Computed values

formula	system	theory	remark	log10 of the rate constant in s⁻¹ (once the molecule is beside the bond, 25 °C)	log10 of the rate per bond in s⁻¹ (in equilibrium with the gas at 1 bar, 25 °C)
non-crystalline SiBCN with 8 atom % H (represented by Si28B24N54C8H10)	reaction Si-C + NH3 → Si-NH2 + H-C of one molecule with one Si-C bond, at one 1.82 Å bond picked as typical, with the attacked Si bonded to 3 N and 1 C, and the leaving C to 2 B and 2 Si at angles of 104°, 111° and 119° to the bond	transition-state theory on r2SCAN+rVV10	not checked against measurements; the glass is a bond-switching model; other bonds change too; this glass's gap and easiest reactions may be those of defects; may be several orders of magnitude too high; no tunnelling or back reaction	5.0	-148.3